Computed values

Task: estimate the r2SCAN+rVV10 result for monoclinic BaVSe$_{3}$ (P2$_{1}$/m).
Answer: principal EFG component V$_{zz}$ at the Ba site 4.65 ×10²¹ V/m², EFG asymmetry parameter η at the Ba site 0.09, unsigned quadrupole coupling constant (QCC) of Ba 26.5 MHz, highest pure quadrupole resonance frequency of barium 13.3 MHz, principal EFG component V$_{zz}$ at the V site 7.85 ×10²¹ V/m² and EFG asymmetry parameter η at the V site 0.00

Q: What does r2SCAN+U+rVV10 give for triclinic C$_{2}$H$_{9}$FeNO$_{7}$P$_{2}$ (P$\bar{1}$)?
A: The principal EFG component V$_{zz}$ at the N site is -0.43 ×10²¹ V/m², the EFG asymmetry parameter η at the N site is 0.90, the unsigned quadrupole coupling constant (QCC) of N is 0.213 MHz, the highest pure quadrupole resonance frequency of nitrogen is 0.208 MHz, the principal EFG component V$_{zz}$ at the Fe site is 17.2 ×10²¹ V/m² and the EFG asymmetry parameter η at the Fe site is 0.06.

Q: What does r²SCAN give for TiO(SO4) (C2/c)?
A: The principal EFG component V$_{zz}$ at the S site is -2.04 ×10²¹ V/m², the EFG asymmetry parameter η at the S site is 0.72, the unsigned quadrupole coupling constant (QCC) of S is 3.42 MHz and the highest pure quadrupole resonance frequency of sulfur is 1.85 MHz.

Q: What does r²SCAN give for orthorhombic TiCoSi (Pnma)?
A: The principal EFG component V$_{zz}$ at the Ti site is -2.10 ×10²¹ V/m², the EFG asymmetry parameter η at the Ti site is 0.43, the unsigned quadrupole coupling constant (QCC) of Ti is 12.5 MHz, the highest pure quadrupole resonance frequency of titanium is 2.64 MHz, the principal EFG component V$_{zz}$ at the Co site is 2.62 ×10²¹ V/m² and the EFG asymmetry parameter η at the Co site is 0.81.